First-principles data

crystal & space group & theory & result \\
\hline
tetragonal SrBeI$_4$ & I4$_1$/amd & r2SCAN+rVV10 & total magnetic moment per atom 0.00 μB per atom \\
hexagonal AlNbO$_3$ & P$\bar{6}$2m & hybrid DFT (HSE06) & calculated minimum direct band gap 2.07 eV; calculated band gap with SOC 1.97 eV \\
tetragonal YAlSb & P4/nmm & DFT (r2SCAN) & K$_0$ 58 GPa \\
orthorhombic (NO$_2$)$_8$(PClF$_5$)(PF$_6$)$_7$ & Amm2 & HSE06+D3 & enthalpy of formation -1.86 eV per atom \\
rhombohedral Cd$_4$Te$_3$S & R3m & DFT (r2SCAN) & optical dielectric constant calculated with r2SCAN 7.23 \\
triclinic NaLiCa$_2$Mn$_2$V$_4$(PO$_4$)$_6$ & P1 & r2SCAN+U & crystal density 3.66 g/cm³; E$_{hull}$ (compound itself excluded from the hull) 33 meV/atom \\
SrCu2O2 & Immm & DFT (r2SCAN) & total magnetic moment per atom 0.00 μB per atom \\
Sc3SnB5 & P-6m2 & DFT (PBEsol) & K$_0$ 149 GPa \\